{"compound": "silver(I) fluoride", "space_group": "Pmmn, no. 59", "method": "HSE06", "calculated minimum direct band gap [eV]": 2.30, "bandgap calculated with spin–orbit coupling (SOC) [eV]": 0.98, "calculated direct band gap with SOC [eV]": 2.21, "experiment": "AgF (Fm-3m): smallest direct gap 4.63 eV (single crystal, direct transition at zone centre), band gap 2.8 eV"}
{"compound": "C20H14F4O4", "space_group": "P-1, no. 2", "method": "HSE06", "calculated minimum direct band gap [eV]": 3.42, "bandgap calculated with spin–orbit coupling (SOC) [eV]": 3.42}
{"compound": "VCl2F2", "space_group": "P2/c, no. 13", "method": "HSE06", "calculated minimum direct band gap [eV]": 2.09}
{"compound": "Sc2GeO5", "space_group": "C2/c, no. 15", "method": "HSE06", "calculated minimum direct band gap [eV]": 6.11, "bandgap calculated with spin–orbit coupling (SOC) [eV]": 6.11}
{"compound": "KLuP2S6", "space_group": "P-1, no. 2", "method": "HSE06", "calculated minimum direct band gap [eV]": 3.68, "bandgap calculated with spin–orbit coupling (SOC) [eV]": 3.63}
{"compound": "NaPaF6", "space_group": "Fm-3m, no. 225", "method": "HSE06", "calculated minimum direct band gap [eV]": 7.00, "bandgap calculated with spin–orbit coupling (SOC) [eV]": 6.61, "calculated direct band gap with SOC [eV]": 6.63}
{"compound": "LiAcPuO6", "space_group": "P312, no. 149", "method": "HSE06", "calculated minimum direct band gap [eV]": 2.17, "bandgap calculated with spin–orbit coupling (SOC) [eV]": 1.76, "calculated direct band gap with SOC [eV]": 1.78}
{"compound": "silver(II) triflate", "space_group": "P-1, no. 2", "method": "HSE06", "calculated minimum direct band gap [eV]": 2.23}
{"compound": "AlAsS4", "space_group": "I222", "method": "r2SCAN+rVV10", "calculated minimum direct band gap [eV]": 2.14}
{"compound": "barium fluorosilicate", "space_group": "Fm-3m, no. 225", "method": "HSE06", "calculated minimum direct band gap [eV]": 9.05, "bandgap calculated with spin–orbit coupling (SOC) [eV]": 9.04}
{"compound": "C12H19BO4", "space_group": "P-1, no. 2", "method": "r2SCAN+rVV10", "calculated minimum direct band gap [eV]": 3.70}
{"compound": "Ba3ZnOs2O9", "space_group": "P63/mmc, no. 194", "method": "HSE06", "calculated minimum direct band gap [eV]": 2.54}